Simulation summary

According to r²SCAN with semicore states, an O atom (bonded to 2 Ga and 2 Zn at 1.90 to 2.18 Å) in low-density amorphous InGaZnO₄ (5.53 g/cm³) (defect-free, quenched sample 2) (remark: such values missed their lab check; a learned potential made the glass) has a ¹⁷O C_Q of -3.35 MHz.